DFT results

With r2SCAN, we obtain for solute Cd atoms in ZrB₂ (P6/mmm) (rich limits set by the pure elements or spontaneous vacancies, ignoring other compounds) (remark: this method missed its lab check; may not be converged with the cell's size; this route is in doubt) an activation energy for Zr-vacancy-mediated diffusion at equilibrium under Zr-rich conditions, referenced to the most stable site of 11.16 eV and a B-rich equilibrium activation enthalpy of diffusion via V_Zr, with its most stable site as the zero of energy of 7.10 eV.